| Compound | Symmetry | Theory | Remark | Mean U of the most electronegative anion's p shell by ACBN0 [eV] |
|---|---|---|---|---|
| MgNb2O4 | #58 | PBEsol with ACBN0's U's | - | 8.2 |
| ilmenite-type CuVO3 | #148 | PBEsol with ACBN0's U's | - | 6.9 |
| Be3CrO6 | P-421m | PBEsol with ACBN0's U's | - | 8.5 |
| SrGeOSe2 | #19 | PBEsol with ACBN0's U's | - | 2.6 |
| Na3Pr2YO6 | Fddd | PBEsol with ACBN0's U's | 4f levels left out | 8.3 |